clean (110) surface of tungsten, C atom (bonded to H and 2 C, and to W of the surface; one of 2 alike) of intact adsorbed Pt(MeCp)Me3, surface coverage 0.88 nm⁻² | r2SCAN ΔSCF on r2SCAN+rVV10 geometries (remark: not checked against measurements; partly dissociated, with a bond stretched by over 18%; at best metastable, as a reacted form is lower) | core-level C 1s binding-energy shift (relative to C bonded to H, 2 C and Pt in gaseous Pt(MeCp)Me3, C-C 1.43 Å, C-Pt 2.33 Å, after adding the adsorbate-free surface's work function): -1.44 eV | initial-state part of the C 1s shift (relative to C bonded to H, 2 C and Pt in gaseous Pt(MeCp)Me3, C-C 1.43 Å, C-Pt 2.33 Å, after adding the adsorbate-free surface's work function): 0.98 eV | final-state (screening) part of the C 1s shift (relative to C bonded to H, 2 C and Pt in gaseous Pt(MeCp)Me3, C-C 1.43 Å, C-Pt 2.33 Å, after adding the adsorbate-free surface's work function): -2.42 eV
bare C54-TiSi2(001), C atom (bonded to 3 H and C; one of 4 alike) of intact adsorbed Hf(NEtMe)4, coverage 0.64 per nm² | PBEsol ΔSCF on r2SCAN+rVV10 geometries (remark: not checked against measurements; the thin slab distorts; the surface is metastable, as it has a lower form; the hole is probably overscreened in this small cell) | core-level C 1s binding-energy shift (relative to C bonded to 3 H and C in gaseous Hf(NEtMe)4, after adding the adsorbate-free surface's work function): -0.76 eV
bare (10-10) face of GaN, C atom (in C2H5Al; bonded to 2 H, C and Al) of reacted AlEt3 (split into C2H5Al (on Ga and N) and 2 × C2H5 (on Ga)), surface coverage 1.01 nm⁻² | r2SCAN ΔSCF on r2SCAN+rVV10 geometries (remark: not checked against measurements; other products may be lower) | binding-energy shift ΔEB of the C 1s level relative to C with 2 H, C and Al as neighbors in gaseous Et3Al: -0.09 eV | C 1s initial-state shift vs. C bonded to 2 H, C and Al in gas-phase AlEt3: 1.19 eV | ΔEFS, final-state C 1s shift relative to C with 2 H, C and Al neighbours in free triethylaluminium: -1.28 eV
4H-SiC, B incorporated on the C sublattice adjacent to antisite Si on the C sublattice (B_C–Si_C), 4H polytype, charge +1, on the C site with 4 Si at 1.89 Å, atom: C with 4 Si at 1.89 to 1.91 Å, 3.3 Å from the defect | PBEsol ΔSCF on r2SCAN geometries (remark: such values missed their lab check) | C 1s XPS chemical shift vs. the equivalent site in the defect-free crystal: 0.49 eV | C 1s core-level binding energy shift relative to the average over C sites in the perfect crystal: 0.52 eV
pristine (-111) facet of m-ZrO2, C atom (in C2H5; bonded to 3 H and C, and to Zr of the surface) of the adsorbed product of the step ZnEt* → Zn* + Et* (earlier: ZnEt2 dissociates at its bond to Et), surface coverage 0.75 nm⁻² | PBEsol ΔSCF on r2SCAN+rVV10 geometries (remark: not checked against measurements; the product may have lower forms) | C 1s CLS referenced to C bonded to 3 H and C in the free ZnEt2 molecule: -0.87 eV
SiO2/4H-SiC(1-100) stack, C atom (bonded to 4 Si at 1.87 to 1.89 Å; 3.2 Å from the defect's centre; 3.7 Å into the 4H-SiC from the interface) at a C vacancy (charge 0; 5.6 Å into the 4H-SiC from the interface) in a stack | r2SCAN ΔSCF on HSE06 geometries (remark: atoms' shifts narrowly missed their lab check; one small model of the interface) | C 1s CLS vs. the mean BE inside defect-free 4H-SiC: -0.12 eV
clean (111) surface of rhodium, C atom (in C4H9S; bonded to 2 H and 2 C; one of 2 alike) of reacted BuSH (split into C4H9S (on Rh) and H (on Rh)), surface coverage 1.01 nm⁻² | r2SCAN ΔSCF on r2SCAN+rVV10 geometries (remark: not checked against measurements; other products may be lower) | core-level C 1s binding-energy shift (relative to C bonded to 2 H and 2 C in gaseous BuSH, the lower in binding energy of 2 such, after adding the adsorbate-free surface's work function): -1.13 eV | initial-state part of the C 1s shift (relative to C bonded to 2 H and 2 C in gaseous BuSH, the lower in binding energy of 2 such, after adding the adsorbate-free surface's work function): 0.96 eV | final-state (screening) part of the C 1s shift (relative to C bonded to 2 H and 2 C in gaseous BuSH, the lower in binding energy of 2 such, after adding the adsorbate-free surface's work function): -2.09 eV
α-cristobalite SiO2(101) with 4.9 single silanols per nm², C atom (in C6H18N3Zr; bonded to 3 H and N; one of 2 alike) of the adsorbed product of the step O-Zr(NEtMe)3* + NH3 → O-Zr(NH2)(NEtMe)2* + HNEtMe (earlier: Zr(NEtMe)4 binds at O-H and loses NEtMe as HNEtMe), coverage 0.61 per nm² | r2SCAN ΔSCF on r2SCAN+rVV10 geometries (remark: not checked against measurements; the product may have lower forms) | C 1s CLS relative to gas-phase Zr(NEtMe)4 reference (C bonded to 3 H and N, mean over 4 atoms): 0.02 eV | initial-state part of the C 1s shift (relative to C bonded to 3 H and N in gaseous Zr(NEtMe)4, a mean over 4 such atoms): 0.35 eV | final-state (screening) part of the C 1s shift (relative to C bonded to 3 H and N in gaseous Zr(NEtMe)4, a mean over 4 such atoms): -0.33 eV
clean (110) surface of tantalum, C atom (bonded to H, 2 C and O) of intact adsorbed iPrOH, surface coverage 0.81 nm⁻² | PBEsol ΔSCF on r2SCAN+rVV10 geometries (remark: not checked against measurements; at best metastable, as a reacted form is lower) | core-level C 1s binding-energy shift (relative to C bonded to H, O and 2 C in gaseous iPrOH, after adding the adsorbate-free surface's work function): -0.82 eV
hydroxylated α-Al2O3(0001), with 15.3 bridging OH per nm², C atom (in a molecule with no bond to the surface; bonded to 3 H and C; one of 6 alike) of intact adsorbed 2,2,6,6-tetramethyl-3,5-heptanedione (enol), coverage 0.73 per nm² | PBEsol ΔSCF on r2SCAN+rVV10 geometries (remark: not checked against measurements) | core-level C 1s binding-energy shift (relative to C bonded to 3 H and C in gaseous Hthd, a mean over 6 such atoms): -0.71 eV
bare TiN(100), C atom (in C4H10N; bonded to 2 H, N and C; one of 2 alike) of the adsorbed product of the step SiH2(NEt2)2 → SiH2(NEt2)* + NEt2*, coverage 0.86 per nm² | PBEsol ΔSCF on r2SCAN+rVV10 geometries (remark: not checked against measurements; the program warned about the relaxation's electronic state; the product may have lower forms; the hole is probably overscreened in this small cell) | core-level C 1s binding-energy shift (relative to C bonded to 2 H, N and C in gaseous SiH2(NEt2)2, after adding the adsorbate-free surface's work function): -2.10 eV
clean, distorted cubic TaN(100) surface, C atom (in C3H9Si; bonded to 3 H and Si; one of 3 alike) of reacted SiMe3(OMe) (split into C3H9Si (on N) and CH3O (on Ta)), surface coverage 0.65 nm⁻² | RPBE ΔSCF on r2SCAN+rVV10 geometries (remark: not checked against measurements; the thin slab distorts; the surface is metastable, as it has a lower form; the slab is probably too thin, so it may be 0.4 eV off; other products may be lower) | core-level C 1s binding-energy shift (relative to C bonded to 3 H and Si in gaseous SiMe3(OMe), after adding the adsorbate-free surface's work function): -1.54 eV
bare (111) face of Cu2O, C atom (in C13H17HfO; bonded to H, 2 C and Hf; one of 8 alike) of reacted Hf(MeCp)2Me(OMe) (split into C13H17HfO (on O) and CH3 (on Cu)), surface coverage 0.81 nm⁻² | HSE06 ΔSCF on r2SCAN+rVV10 geometries (remark: not checked against measurements; another termination may be more stable; the surface is metastable, as it has a lower form; includes a rearrangement of the slab; other products may be lower) | core-level C 1s binding-energy shift (relative to C bonded to H, 2 C and Hf in gaseous Hf(MeCp)2Me(OMe), a mean over 8 such atoms): 0.03 eV
adsorbate-free β-Si3N4(0001), C atom (in C6H17N2Si; bonded to 2 H and Si, and to Si of the surface) of reacted SiMe2(NMe2)2 (split into C6H17N2Si (on N and Si) and H (on N)), surface coverage 0.67 nm⁻² | r2SCAN ΔSCF on r2SCAN+rVV10 geometries (remark: not checked against measurements; the surface is metastable, as it has a lower form; other products may be lower) | ΔEb(C 1s) vs. C bound to 3 H and one Si in gaseous (CH3)2Si[N(CH3)2]2: -0.30 eV | ΔBE_initial(C 1s) vs. C bonded to 3 H and Si in SiMe2(NMe2)2(g): 1.54 eV | C 1s ΔEB, final-state part (ref. C bonded to 3 H and 1 Si in SiMe2(NMe2)2 gas): -1.84 eV
hydroxylated monoclinic (-111) HfO2 with surface densities of 2.3 × 10¹⁴ cm⁻² terminal OH, 2.3 × 10¹⁴ cm⁻² bridging OH and 2.3 × 10¹⁴ cm⁻² H2O, C atom (in C4H12NSi; bonded to 2 H, N and C; C-N 1.48 Å, C-C 1.52 Å) of the adsorbed product of the step O-H* + SiH2(NEt2)2 → O-SiH2(NEt2)* + HNEt2, surface coverage 0.76 nm⁻² | PBEsol ΔSCF on r2SCAN+rVV10 geometries (remark: not checked against measurements; the product may have lower forms) | ΔEB(C 1s) relative to gas-phase bis(diethylamino)silane (C bonded to 2 H, N and C): -0.47 eV
hydroxylated bixbyite Y2O3(111), with 3.1 bridging OH per nm², C atom (in C2H3O2; bonded to 3 H and C) of reacted acetic acid (split into C2H3O2 (on Y) and H (on O)), coverage 0.52 per nm² | r2SCAN ΔSCF on r2SCAN+rVV10 geometries (remark: not checked against measurements; other products may be lower) | C 1s core-level shift with respect to C bound to 3 H and another C in gaseous AcOH: -1.64 eV | initial-state contribution to the C 1s core-level shift relative to C bonded to 3 H and C in gas-phase AcOH: -0.53 eV | relaxation contribution to the C 1s chemical shift, referenced to carbon bonded to 3 H and one C in the free AcOH molecule: -1.11 eV
H-covered Si(100)-p(2×1) with all dimers doubly occupied (one H per dimer Si), C atom (in a molecule with no bond to the surface; bonded to 3 H and N; one of 10 alike) of intact adsorbed Ta(NMe2)5, surface coverage 0.85 nm⁻² | r2SCAN ΔSCF on r2SCAN+rVV10 geometries (remark: not checked against measurements) | C 1s binding energy shift with respect to C bonded to 3 H and N in gaseous pentakis(dimethylamido)tantalum: -0.93 eV | initial-state part of the C 1s shift (relative to C bonded to 3 H and N in gaseous Ta(NMe2)5): 0.15 eV | final-state (screening) part of the C 1s shift (relative to C bonded to 3 H and N in gaseous Ta(NMe2)5): -1.08 eV
hydroxylated rutile SnO2(110) with 4.7 terminal and 4.7 bridging OH per nm², C atom (in C2H5Zn; bonded to 3 H and C) of the adsorbed product of the step O-H* + ZnEt2 → O-ZnEt* + C2H6, surface coverage 0.78 nm⁻² | PBEsol ΔSCF on r2SCAN+rVV10 geometries (remark: not checked against measurements; the product may have lower forms) | C 1s CLS referenced to C bonded to 3 H and C in the free ZnEt2 molecule: -0.93 eV
InGaZnO4 (amorphous, 6.9 surface OH per nm²), C atom (in C12H29N3Ta; bonded to N and 3 C) of the adsorbed product of the step O-H* + Ta(NtBu)(NEt2)3 → O-Ta(NtBu)(NEt2)2* + HNEt2, surface coverage 0.86 nm⁻² | PBEsol ΔSCF on r2SCAN+rVV10 geometries (remark: not checked against measurements; one small patch, and a learned potential made the glass; the surface is metastable, as it has a lower form; the product may have lower forms) | core-level C 1s binding-energy shift (relative to C bonded to N and 3 C in gaseous Ta(NtBu)(NEt2)3): -0.56 eV
clean (111) surface of platinum, C atom (in C6H14NSi; bonded to H, N and 2 C; one of 2 alike) of reacted SiH3(NiPr2) (split into C6H14NSi (on Pt) and 3 × H (on Pt)), surface coverage 0.94 nm⁻² | r2SCAN ΔSCF on r2SCAN+rVV10 geometries (remark: not checked against measurements; other products may be lower; a charge-transfer final state, so the main line may lie higher) | core-level C 1s binding-energy shift (relative to C bonded to H, N and 2 C in gaseous SiH3(NiPr2), after adding the adsorbate-free surface's work function): 0.06 eV | final-state (screening) part of the C 1s shift (relative to C bonded to H, N and 2 C in gaseous SiH3(NiPr2), after adding the adsorbate-free surface's work function): -1.45 eV
OH-terminated bixbyite In2O3(111) with a bridging OH density of 3.4 nm⁻², C atom (in C5H7O2; bonded to H and 2 C) of reacted acetylacetone (enol) (split into C5H7O2 (on In) and H (on O)), surface coverage 0.56 nm⁻² | r2SCAN ΔSCF on r2SCAN+rVV10 geometries (remark: not checked against measurements; other products may be lower) | C 1s BE shift (ref. C bound to H and 2 C in Hacac vapor): -1.47 eV | initial-state part of the C 1s shift (relative to C bonded to H and 2 C in gaseous Hacac): -0.22 eV | final-state (screening) part of the C 1s shift (relative to C bonded to H and 2 C in gaseous Hacac): -1.25 eV
amorphous Ta2O5 with 4.7 OH per nm², C atom (in C6H17HfN2O; bonded to 3 H and N; one of 2 alike) of the adsorbed product of the step O-Hf(NEtMe)3* + H2O → O-Hf(NEtMe)2(OH)* + HNEtMe (earlier: Hf(NEtMe)4 binds at O-H and loses NEtMe as HNEtMe), coverage 0.79 per nm² | PBEsol ΔSCF on r2SCAN+rVV10 geometries (remark: not checked against measurements; one small patch, and a learned potential made the glass; the surface is metastable, as it has a lower form; the product may have lower forms) | C 1s core-level shift (CLS) vs. C bonded to 3 H and N in gas-phase TEMAH, averaged over 4 such atoms: -0.75 eV
clean hexagonal La2O3(0001), C atom (in C2H6N; bonded to 3 H and N, and to La of the surface; C-N 1.45 Å, C-surface La 3.11 Å) of the adsorbed product of the step Hf(NMe2)4 → Hf(NMe2)3* + NMe2*, surface coverage 0.83 nm⁻² | HSE06 ΔSCF on r2SCAN+rVV10 geometries (remark: not checked against measurements; the product may have lower forms; a little less sure, as it converged slowly) | core-level shift of C 1s, referenced to C bonded to 3 H and N in isolated Hf(NMe2)4, mean of 8 such atoms: -0.56 eV
h-BN (space group P63/mmc), C incorporated on the B sublattice adjacent to Si incorporated on the B sublattice (C_B–Si_B), at the measured lattice, charge 0, atom: C with 3 N at 1.33 to 1.40 Å, part of the defect | PBEsol ΔSCF on r2SCAN geometries (remark: such values missed their lab check; less sure, as charge may have moved towards the hole) | C 1s core-level binding energy shift relative to substitutional C on the N site in charge state -1: 7.49 eV
(2×1)-reconstructed Ge(100) surface with one Ge–OH and one Ge–H per dimer, all Ge–OH on the same side of the row, C atom (in C2H4; bonded to 2 H and C, and to Ge of the surface; one of 2 alike) of reacted C2H4 (inserted into a surface Ge-Ge bond), surface coverage 0.78 nm⁻² | r2SCAN ΔSCF on r2SCAN+rVV10 geometries (remark: not checked against measurements; other products may be lower) | C 1s core-level shift with respect to C bound to 2 H and another C in gaseous C2H4: -1.95 eV | initial-state contribution to the C 1s core-level shift relative to C bonded to 2 H and C in gas-phase C2H4: 0.76 eV | relaxation contribution to the C 1s chemical shift, referenced to carbon bonded to 2 H and one C in the free C2H4 molecule: -2.71 eV
bare Ru(0001), C atom (bonded to H and 2 C, and to Ru of the surface; C-C 1.44 Å, C-surface Ru 2.17 Å; one of 2 alike) of intact adsorbed PhSH, coverage 0.99 per nm² | r2SCAN ΔSCF on r2SCAN+rVV10 geometries (remark: not checked against measurements; at best metastable, as a reacted form is lower) | core-level C 1s binding-energy shift (relative to C bonded to H and 2 C in gaseous PhSH, C-C 1.39 Å, the higher in binding energy of 2 such, after adding the adsorbate-free surface's work function): -1.03 eV | initial-state part of the C 1s shift (relative to C bonded to H and 2 C in gaseous PhSH, C-C 1.39 Å, the higher in binding energy of 2 such, after adding the adsorbate-free surface's work function): 1.68 eV | final-state (screening) part of the C 1s shift (relative to C bonded to H and 2 C in gaseous PhSH, C-C 1.39 Å, the higher in binding energy of 2 such, after adding the adsorbate-free surface's work function): -2.71 eV
clean (110) surface of molybdenum, C atom (in C14H20HfO; bonded to H, 2 C and Hf; one of 3 alike) of reacted Hf(MeCp)2Me(OMe) (rearranged), surface coverage 0.65 nm⁻² | r2SCAN ΔSCF on r2SCAN+rVV10 geometries (remark: not checked against measurements; other products may be lower) | core-level C 1s binding-energy shift (relative to C bonded to H, 2 C and Hf in gaseous Hf(MeCp)2Me(OMe), a weighted mean over 8 such atoms, after adding the adsorbate-free surface's work function): -0.57 eV | initial-state part of the C 1s shift (relative to C bonded to H, 2 C and Hf in gaseous Hf(MeCp)2Me(OMe), a weighted mean over 8 such atoms, after adding the adsorbate-free surface's work function): 1.44 eV | final-state (screening) part of the C 1s shift (relative to C bonded to H, 2 C and Hf in gaseous Hf(MeCp)2Me(OMe), a weighted mean over 8 such atoms, after adding the adsorbate-free surface's work function): -2.01 eV
hydroxylated anatase TiO2(001), with 4.7 terminal OH per nm², C atom (in C8H26N4Zr; bonded to 3 H and N; one of 8 alike) of reacted Zr(NMe2)4 (turned into C8H26N4Zr (with H2 from the slab, on O)), coverage 0.78 per nm² | r2SCAN ΔSCF on r2SCAN+rVV10 geometries (remark: not checked against measurements; the real surface's full reconstruction is left out; other products may be lower) | carbon 1s core-level binding-energy shift relative to gas-phase TDMAZ C bonded to 3 H and N, averaged over 8 atoms: 0.30 eV | initial-state part of the C 1s shift (relative to C bonded to 3 H and N in gaseous Zr(NMe2)4, a mean over 8 such atoms): 1.19 eV | core-hole screening (final-state) term of the C 1s binding energy shift w.r.t. C with 3 H and one N neighbors in gas-phase TDMAZ, a mean over 8 such atoms: -0.89 eV
bare (110) face of GaAs, C atom (in CH3O; bonded to 3 H and O) of the adsorbed product of the step MeOH → OMe* + H* (MeOH dissociates at a bond to H), surface coverage 0.74 nm⁻² | PBEsol ΔSCF on r2SCAN+rVV10 geometries (remark: not checked against measurements; the product may have lower forms) | binding-energy shift of the C 1s XPS peak relative to C attached to 3 H and one O in gaseous methyl alcohol: -2.11 eV
unpassivated diamond (100) 2×1 with symmetric dimers, C atom (in CH3; bonded to 3 H, and to C of the surface) of reacted AlMe2Cl (split into CH2AlCl (on C), CH3 (on C) and H (on C)), surface coverage 0.99 nm⁻² | r2SCAN ΔSCF on r2SCAN+rVV10 geometries (remark: not checked against measurements; other products may be lower) | C 1s CLS (reference: C bonded to 3 H and Al in AlMe2Cl gas): 0.48 eV | carbon 1s initial-state core-level shift relative to C bonded to 3 H and Al in gaseous AlMe2Cl: 1.93 eV | C 1s CLS final-state contribution (ref. C bonded to 3 H and Al, gaseous AlMe2Cl): -1.45 eV
bare Al(111), C atom (bonded to 3 F and C; one of 2 alike) of intact adsorbed hexafluoroacetylacetone (enol), coverage 0.91 per nm² | r2SCAN ΔSCF on r2SCAN+rVV10 geometries (remark: not checked against measurements) | core-level C 1s binding-energy shift (relative to C bonded to 3 F and C in gaseous Hhfac, a mean over 2 such atoms, after adding the adsorbate-free surface's work function): -2.75 eV | initial-state part of the C 1s shift (relative to C bonded to 3 F and C in gaseous Hhfac, a mean over 2 such atoms, after adding the adsorbate-free surface's work function): -0.82 eV | final-state (screening) part of the C 1s shift (relative to C bonded to 3 F and C in gaseous Hhfac, a mean over 2 such atoms, after adding the adsorbate-free surface's work function): -1.93 eV
AlN(10-10), with one NH2 on each top Al and one H on each top N, C atom (in C5H7O2, which has no bond to the surface; bonded to O and 2 C; one of 2 alike) of reacted acetylacetone (enol) (split into C5H7O2 (with no bond to the surface) and H (on N)), coverage 1.08 per nm² | r2SCAN ΔSCF on r2SCAN+rVV10 geometries (remark: not checked against measurements; other products may be lower) | C 1s core-level shift (CLS) vs. C bonded to O and 2 C in gas-phase Hacac (C–O 1.25 Å, C–C 1.43–1.50 Å): -2.11 eV | initial-state part of the C 1s shift (relative to C bonded to O and 2 C in gaseous Hacac, C-O 1.25 Å, C-C 1.43 to 1.50 Å): -0.88 eV | final-state (screening) part of the C 1s shift (relative to C bonded to O and 2 C in gaseous Hacac, C-O 1.25 Å, C-C 1.43 to 1.50 Å): -1.23 eV